First-principles data

## fluorinated monoclinic HfO2(-111), with 18.3 F per nm², reaction Hf(hfac)3* + F* + Hhfac(g) → Hf(hfac)4* + HF(g) at a top Hf atom (originally bonded to already come out onto the surface, 6.3 Å from its site, and has 6 F), in a rebuilt form of the surface, 1.31 nm² cell
rev-vdW-DF2//r²SCAN+rVV10 results
remark: not checked against measurements; crowded by its periodic images; the surface has many rebuilt forms, and lower ones may exist; the surface is metastable, as it has a lower form
ligand-uptake reaction energy: 0.34 eV

## one Mo atom on free-standing graphene with a divacancy whose 4 rim atoms each carry one H
rev-vdW-DF2 on r²SCAN+rVV10 geometries results
remark: the same calculation in r2SCAN+rVV10 missed its lab check; a lower state that displaces an atom of the sheet isn't counted
binding energy at the most stable site, relative to the free atom (positive = bound): 2.42 eV
relative energy of the deepest site (zero: adatom on pristine sheet): -2.07 eV

## adsorbate reaction SiCl* + H* ⟶ HCl* + Si* on the (111) surface of molybdenum
harmonic transition-state theory on RPBE//rev-vdW-DF2 results
remark: probably too high; only an estimate, as no saddle converged; a reactant or product has no intact minimum
log10 of the site-normalized forward rate constant in s⁻¹ at unit coverages, 200 °C: 1.8
log10 of the site-normalized forward rate constant in s⁻¹ at unit coverages, 300 °C: 4.0
log10 of the site-normalized forward rate constant in s⁻¹ at unit coverages, 400 °C: 5.6

## amorphous Si$_3$N$_4$ with 4.3 NH$_2$ and 4.3 NH per 100 Å² of surface, bis(2,4-dimethylpentadienyl)ruthenium adsorbed, 1.16 nm² supercell
HSE06-D3(BJ)//r²SCAN+rVV10 results
remark: not checked against measurements; one patch of a glass that a learned potential made; the slab has a lower form
molecular adsorption energy (negative if bound): -1.01 eV

## (2,4-dimethylpentadienyl)(ethylcyclopentadienyl)ruthenium adsorbed on Si(100)-(2×1), with one H on each dimer atom, undissociated, 0.85 molecules/nm²
HSE06-D3//r²SCAN+rVV10 results
remark: not checked against measurements
energy of adsorption, negative when adsorption is favorable: -0.80 eV

## InP (F-43m) with Cd replacing 3.7% of the In atoms (7.3×10²⁰ cm⁻³), periodically repeated neutral impurity, at the pure host's r2SCAN+rVV10 lattice constants, SOC not included
DFT-r2SCAN results
remark: the same calculation in HSE06 missed its lab check
Burstein–Moss shift of the undoped host at the same hole concentration in the rigid-band approximation: 0.359 eV
optical mass m$_{opt}$ of the pristine host in the rigid-band approximation (RBA) at equivalent hole doping: 0.517 m0
unscreened free-carrier plasma energy from rigid emptying of the undoped host's valence bands to the same hole concentration: 1.39 eV

## CaPdCd$_2$ (Pnma, #62), r²SCAN geometry, c < a < b setting
LAK + Boltzmann transport with a constant mean free path results
remark: the same calculation in r2SCAN missed its lab check; the mean Hall coefficient's sign depends on the scattering that is assumed
ordinary Hall coefficient R$_0$ at 295 K in a weak field parallel to a (negative for electron-like carriers): -0.086 ×10⁻¹⁰ m³/C
low-field Hall coefficient R$_0$ for H ∥ b at T = 295 K: 0.191 ×10⁻¹⁰ m³/C
ordinary Hall coefficient R$_0$ in the low-field limit (T = 295 K, H ∥ c, negative for electrons): 3.58 ×10⁻¹⁰ m³/C
direction-averaged ordinary low-field Hall coefficient R$_H$ at 295 K (negative for electrons): 1.23 ×10⁻¹⁰ m³/C

## gas-phase dissociative electron attachment e⁻ + SbH2(SMe) → SbH(SMe) + H⁻
CCSD(T)//ωB97X-D3(BJ) results
remark: not checked against measurements
thermodynamic threshold energy at 0 K: 1.93 eV

## amorphous indium zinc oxide with an atomic In:Zn ratio of 1:3, O atom (neighbours Zn at 1.94 Å (which has 4 O), Zn at 1.97 Å (4 O), Zn at 2.00 Å (4 O), In at 2.21 Å (4 O); 2.72 Å from the defect) at an O vacancy (charge +1; the missing O was bonded to 2 In and 2 Zn; nearest metals In at 1.8 Å, Zn at 2.3 Å, In at 2.6 Å, Zn at 3.2 Å and Zn at 3.3 Å)
DFT-r2SCAN results
remark: a learned potential made the glass; it may ionize in a larger cell; this form is never the stable one in HSE06
local s spin magnetization inside the PAW sphere: 0.007 electrons
p component of the local spin magnetization in the PAW sphere: 0.056 electrons

## CH$_2$ adsorbed on the α-cristobalite SiO$_2$ (101) surface (4.9 single silanols nm⁻²), coverage 0.61 per nm², reacted: CH3 (with H from the surface, on O)
ωB97M-V//r²SCAN+rVV10 results
remark: the same calculation in r2SCAN+rVV10 missed its lab check; other products may be lower
reactive adsorption energy relative to the gas-phase molecule (negative = exothermic): -4.01 eV

## gaseous SiEt2⁻, doublet, anion of: diethylsilicon
ωB97X-D3(BJ) results
center–ligand internuclear distance R(Si–C): 1.959 angstrom
angle subtended at Si by two C atoms: 95 °

## one Ti atom on suspended single-layer 1H-MoS$_2$ with two adjacent S2 double vacancies, each an empty column
RPBE on r²SCAN+rVV10 geometries results
remark: not checked against measurements; leaving the opening costs more
through-plane migration barrier across the sheet from the landing site: 1.89 eV

## amorphous phase of In-Ga-Zn-O with 1:1:2 cation stoichiometry, O atom (of a hydroxyl; neighbours Zn at 2.03 Å (which has 5 O), Zn at 2.07 Å (4 O), In at 2.48 Å (6 O); H at 0.970 Å; 0.97 Å from the defect) at interstitial H (charge -1; as a hydroxyl; nearest metals Zn at 2.4 Å, Zn at 2.5 Å, Zn at 2.6 Å, In at 2.8 Å and Zn at 3.1 Å)
DFT-r2SCAN results
remark: not checked against measurements; a learned potential made the glass; it may ionize in a larger cell; metals trap two of the electrons, and in HSE06 such forms are almost never as stable as charge +1; without the cell's charged background, about 0.2 eV higher per unit of positive charge; with the core hole its sign may differ
O 1s binding energy shift in the initial-state approximation, relative to the O mean in the pristine film: 0.49 eV
initial-state chemical shift of the O 1s XPS binding energy from the same atom's defect-free value: 0.68 eV

## Si-doped, O-deficient polar orthorhombic Pca2_1 HfO$_2$ with Si on 3.12% of cation sites and uncompensated vacancies on 1.56% of O sites, stress-free, single Hf$_{31}$SiO$_{63}$ special quasirandom structure, collective polarization reversal through the nonpolar tetragonal intermediate
r²SCAN+rVV10 results
V$_{TS}$ per cation: 33.01 Å^3
calculated energy gap (at the transition state): 2.03 eV

## gaseous Ta(NtBu)H3, name: (tert-butylimido)trihydridotantalum
binary-encounter-Bethe (BEB) theory on Hartree-Fock orbitals with an ωB97M-V threshold results
remark: not checked against measurements; Hartree-Fock's electronic state may differ from DFT's
ionization rate constant K$_{iz}$ for Maxwellian electrons at T$_e$ = 2 eV: 4.4e-16 m³/s
ionization rate constant K$_{iz}$ for Maxwellian electrons at T$_e$ = 3 eV: 3.7e-15 m³/s
ionization rate constant K$_{iz}$ for Maxwellian electrons at T$_e$ = 5 eV: 2.5e-14 m³/s
ionization rate constant K$_{iz}$ for Maxwellian electrons at T$_e$ = 10 eV: 1.3e-13 m³/s

## isolated Cu adatom on W(110) with 25% Ge in the top layer
transition-state theory on PBEsol with r²SCAN+rVV10's prefactor results
remark: not checked against measurements; the added element's arrangement is assumed; the prefactor is assumed, and may be tenfold off
per-path rate constant for adatom exchange with a surface atom at 25 °C: 52000 s⁻¹
per-path rate constant for adatom exchange with a surface atom at 100 °C: 1.7e+06 s⁻¹
per-path rate constant for adatom exchange with a surface atom at 250 °C: 9.2e+07 s⁻¹
per-path rate constant for adatom exchange with a surface atom at 400 °C: 8.3e+08 s⁻¹

## gaseous OsOCl⁺, triplet, cation of: chlorooxoosmium
B2GP-PLYP-D3(BJ)//ωB97X-D3(BJ) results
remark: the singlet is spin-contaminated, so the true gap may differ much; a ground state's spin is unsure
singlet energy relative to the triplet (without ZPE): -0.04 eV

## HfCp2Me2 adsorbed on TiN(111), with a full layer of NH in the places of the next N, undissociated, 1.08 molecules/nm²
r²SCAN+rVV10 results
remark: an idealized termination
E$_{def}$(surface): 0.04 eV
distortion energy of the adsorbate, E$_{dist}$,ads: 0.00 eV
interaction energy of the deformed adsorbate and surface: -0.78 eV
nonlocal correlation contribution to the adsorption energy (dispersion): -0.60 eV

## clean NiAl(110) surface, O atom (in Cl3MoO; bonded to Mo, and to Al of the surface) of reacted MoOCl4 (split into Cl3MoO (on Al and Ni) and Cl (on Al and Ni)), adsorbed at a surface density of 1.08 × 10¹⁴ per cm²
r²SCAN+rVV10 results
remark: other products may be lower
oxygen–molybdenum bond length: 1.78 angstrom
O–Al bond length to the surface: 1.90 angstrom
perpendicular height above the outermost heavy atom of the adsorbate-free substrate: 2.0 angstrom

## amorphous phase of In-Ga-Zn-O with 2:1:1 cation stoichiometry, O atom (bonded to 2 In and 1 Ga; 3.94 Å from the defect) at interstitial H (charge +1; as a hydroxyl; nearest metals Zn at 2.5 Å, In at 2.6 Å, In at 2.7 Å, In at 2.9 Å and In at 3.2 Å)
DFT-r2SCAN results
remark: not checked against measurements; a learned potential made the glass; without the cell's charged background, about 0.2 eV higher per unit of positive charge; with the core hole its sign may differ
O 1s binding energy shift in the initial-state approximation, relative to the O mean in the pristine film: 0.01 eV
initial-state chemical shift of the O 1s XPS binding energy from the same atom's defect-free value: 0.14 eV

## gaseous ScFCl2, name: dichlorofluoroscandium
ωB97X-D3(BJ) results
Sc–F interatomic distance: 1.820 angstrom
center–ligand internuclear distance R(Sc–Cl): 2.283 angstrom
angle subtended at Sc by two Cl atoms: 122 °
Cl–Sc–F interatomic angle: 119 °

## polar orthorhombic (Pca21) HfO$_2$ with Sr on 3.12% of the cation sites and compensating vacancies on 1.56% of the O sites, coherently strained (001) film, +3% biaxial, disorder represented by one Hf$_{31}$SrO$_{63}$ quasirandom cell, single ferroelectric domain, 1-axis long, 3-axis parallel to the fluorite-referenced polarization
DFT (LDA) results
remark: not checked against measurements
elastic stiffness constant C$_{44}$: 83 GPa
elastic stiffness constant C$_{55}$: 61 GPa
elastic stiffness constant C$_{66}$: 98 GPa

## gas-phase EI fragmentation pathway TaO(OH)$_2$ + e⁻ → Ta(OH)$_2$ + O⁺ + 2e⁻
CCSD(T)//ωB97X-D3(BJ) results
remark: not checked against measurements; a ground state's spin is unsure
thermodynamic threshold energy at 0 K: 21.33 eV

## gas-phase reaction Ba(dmamp)2 → Ba(dmamp) + dmamp, dmamp: 1-dimethylamino-2-methyl-2-propoxo
a collision-limit estimate on ωB97M(2)//PBE0-D3(BJ) results
remark: not checked against measurements
upper bound on log10(k∞/s⁻¹) at 200 °C: -25.8
upper bound on log10(k∞/s⁻¹) at 300 °C: -17.5
upper bound on log10(k∞/s⁻¹) at 400 °C: -11.7

## Al atom inserted into amorphous Al$_3$O$_3$N, charge state +1, E$_F$ at midgap, averaged over the lowest-energy site of each cell
r²SCAN+rVV10 on r²SCAN geometries results
remark: not checked against measurements; a learned potential made the glass
formation energy with μ_Al = E(bulk Al): 0.22 eV
solution energy (atomic Al reference): -3.52 eV

## Nb (Im$\bar{3}$m, #229), interstitial C atom, most favorable C site, 6-fold coordinated by Nb, μ_C = μ(diamond)
RPBE on rescaled r²SCAN geometries results
remark: the same calculation in r2SCAN missed its lab check on heats of solution
solution energy without ZPE correction: -0.92 eV

## N_O defect in amorphous InGaZnO$_4$ with a low mass density of 5.53 g cm⁻³, charge 0, with N bonded to Ga at 1.92 Å, Zn at 1.96 Å, In at 2.13 Å
DFT-r2SCAN results
remark: a learned potential made the glass
atoms-in-molecules (AIM) charge on that nitrogen atom: -1.13 e

## gas-phase dissociative ionization e⁻ + GeCl3(NHtBu) → GeCl2(NHtBu)⁺ + Cl + 2 e⁻
B2GP-PLYP-D3(BJ)//ωB97X-D3(BJ) results
remark: not checked against measurements
thermodynamic threshold energy at 0 K: 11.05 eV

## gaseous GeH3(OH), name: hydroxygermane
ωB97M-V//ωB97X-D3(BJ) results
O 2p contribution to the orbital from which the electron is removed in vertical ionisation: 65 %
H 1s contribution to the orbital from which the electron is removed in vertical ionisation: 28 %
Ge 4p contribution to the orbital from which the electron is removed in vertical ionisation: 6 %
hole-orbital RMS radius (vertical ionisation): 1.6 angstrom

## Be-substituted m-phase ZrO$_2$ (P21/c) with a Be cation fraction of 3.12% and a compensating O-vacancy fraction of 1.56%, coherent with the (001) plane of the polar phase at 0% biaxial strain, in its own most stable orientation, one SQS supercell (Zr$_{31}$BeO$_{63}$)
r²SCAN+rVV10 results
Born effective charge Z* of Be (average): 2.02 e
Born effective charge Z* of Zr (average): 5.27 e
Born effective charge Z* of O (average): -2.63 e

## gaseous Rh(hfac)(CO), name: carbonyl(hexafluoroacetylacetonato)rhodium
ωB97M-V//ωB97X-D3(BJ) results
Rh 4d contribution to the orbital from which the electron is removed in vertical ionisation: 85 %
Rh 5s contribution to the orbital from which the electron is removed in vertical ionisation: 8 %
O 2p contribution to the orbital from which the electron is removed in vertical ionisation: 4 %
hole-orbital RMS radius (vertical ionisation): 1.2 angstrom

## pair of neutral Ar and Cs atoms in vacuum, lowest potential curve found, separated-atom asymptote set to zero
scalar-relativistic MP2 results
remark: not checked against measurements
pair potential V(r) at r = 1.5 Å: 36.93 eV
pair potential V(r) at r = 1.6 Å: 27.30 eV
pair potential V(r) at r = 1.8 Å: 14.97 eV
pair potential V(r) at r = 2 Å: 8.129 eV
pair potential V(r) at r = 2.2 Å: 4.327 eV
pair potential V(r) at r = 2.4 Å: 2.254 eV